crystal; case; theory; result
the intermediate in the aqueous oxidation of the Ge-Ge bond of Ge(GeH3)(OH)F-GeH3 (a cluster model of germanium) by peracetic acid; "3 further explicit waters, etchant at 1 mol/L, multistep oxidation; at this point: adduct"; ωB97M-V/SMD//B3LYP-D4; "Ge-Ge Wiberg bond order (bond to the leaving group) 0.93; intrinsic atomic orbital charge on the central Ge 0.93 e; intrinsic atomic orbital charge on the leaving Ge 0.28 e"
transition state in the aqueous oxidation of the Ge-Ge bond of GeH2(GeH3)-GeH3 (a cluster model of germanium) by H2O2; "3 further explicit waters, etchant at 1 mol/L, one-step oxidation; at this point: 2 Ge-O bonds form, Ge-Ge breaks and O-O breaks"; ωB97M-V/SMD//B3LYP-D4; "Ge-Ge Wiberg bond order (bond to the leaving group) 0.79; intrinsic atomic orbital charge on the central Ge 0.15 e; intrinsic atomic orbital charge on the leaving Ge 0.41 e; Ge-O Wiberg bond order (forming bond) 0.17"